Simulation summary

At the DFT (PBEsol) level, V2RhC (space group R3m) shows a θ<sub>D</sub> from elastic constants of 549.2 K. According to hybrid DFT (HSE06), RbCdIrCl<sub>6</sub> (space group P312) has a volume per atom of 30.3 Å³/atom. According to DFT (PBEsol), Pb<sub>3</sub>C<sub>2</sub>Ge (space group Imm2) has an enthalpy of formation of 1.15 eV atom⁻¹. At the hybrid DFT (HSE06) level, Sc4As3Se (space group Cmmm) shows a θ<sub>D</sub> from elastic constants of 435.7 K. According to hybrid DFT (HSE06), In<sub>2</sub>AlGaP<sub>2</sub>Sb<sub>2</sub> (space group Cm) (biaxially strained by -2.4% in the (010) plane) has a calculated VBM–CBM gap of 1.26 eV. At the MACE-MPA-0 (machine-learned potential) level, RuAg<sub>4</sub> (space group R-3m) (remark: without LO-TO splitting) shows a highest optical phonon frequency at Γ of 153 cm^-1. According to hybrid DFT (HSE06), Sc<sub>2</sub>NiAs (space group Amm2) (biaxially strained by -3% in the (001) plane) has a lowest zone-center optical phonon frequency (negative if imaginary) of 143.8 cm^-1. According to DFT (r2SCAN), InGa<sub>3</sub>As<sub>3</sub>N (space group Pm) (uniaxial [001] strain of +3.6%) has an E(ε) − E(0) of 10.34 meV atom⁻¹ and a stress along the uniaxial loading direction (positive for tension) of 4.439 GPa. At the DFT (LDA) level, Mo<sub>2</sub>PtNi (space group Pmm2) shows a volume per atom of 13.7 Å³/atom. According to hybrid DFT (HSE06), Ba2LaLuPd4P4 (space group C2/m) has a DOS within ~0.4 eV of E<sub>F</sub> of 0.206 states/eV per atom and an enthalpy of mixing ΔH<sub>mix</sub> from the P-3m1 end members BaLaPd<sub>2</sub>P<sub>2</sub> and BaLuPd<sub>2</sub>P<sub>2</sub> of 12.66 meV atom⁻¹. At the DFT (PBEsol) level, BaCaSn (space group P4/nmm) (remark: without LO-TO splitting) shows a highest optical phonon frequency at Γ of 195 cm^-1. At the hybrid DFT (HSE06) level, Ta<sub>3</sub>NbW<sub>2</sub>C<sub>3</sub> (space group P3m1) shows a volume per atom of 13.3 Å³/atom.